Calculated properties

cubic indium germanate
functional: DFT-r2SCAN
magnetic moment: 0.00 μB/atom

rhombohedral magnesium orthotellurate (R$\bar{3}$, no. 148)
functional: diffusion Monte Carlo on cohesion (with LDA's fixed nodes)
cohesive energy by diffusion Monte Carlo: 4.58 eV per atom